First-principles data

Crystal & Symmetry & System & Functional & Remark & Effective mass of electrons [mₑ] & experimental value \\
\hline
C6H12N2O8 & P-1 & under 4 GPa pressure & HSE06+D3 & doubtful & 3.60 & - \\
Sr4PbO5 & C2/m & - & DFT-r2SCAN & doubtful & 1.59 & - \\
Cd2BaCs2Te4 & C2/m & - & DFT-r2SCAN & doubtful & 0.28 & - \\
VInO4-III & - & - & DFT-r2SCAN & doubtful & 2.22 & - \\
C26H26S2 & P-1 & under 1 GPa pressure & HSE06+D3(BJ) & doubtful & 2.83 & - \\
Al3Ga2InAs6 & P3m1 & under uniaxial strain of +0.8% in the [11-20] direction & AK13 & - & 0.21 & - \\
PdZrHfS6 & P1 & +2% (010) biaxial strain, out-of-plane dimension fixed & HLE16 & doubtful & 0.92 & - \\
baddeleyite-type TiO2 & P2_1/c & under uniaxial strain of +1% in the [010] direction & DFT-r2SCAN & - & 1.88 & unstrained TiO2 (anatase, I41/amd): electron mass 1 m_e (approximate) \\
AlB6N7 & R3 & - & GFN1-xTB (tight binding) & doubtful & 2.31 & - \\
InSeBr & P3m1 & - & r2SCAN+D3(BJ) & doubtful & 0.21 & - \\
CH4N2Se & Pmc2_1 & shear strain of +5.4% between the [100] and [001] directions & DFT-r2SCAN & - & 1.94 & - \\
LiNbO2 & P63/mmc & +1.5% uniaxial strain along [1-100] & mTASK & - & 1.27 & - \\
SeO3 & Cmcm & under 1 GPa pressure & DFT (LDA) & doubtful: it relaxed to a cell whose proportions differ from the given one's by over 8% & 0.54 & - \\
AgCdAlTe3 & Cm & +1.6% biaxial strain in the (001) plane, other dimensions held & MS0 & - & 0.10 & - \\
Bi2Se3 & P31c & - & PBEsol+D3(BJ) & - & 0.25 & Bi2Se3 (R-3m): electron mass 0.155 m_e \\
Ba2BiNbO6 & C2/m & - & DFT-r2SCAN & - & 0.49 & - \\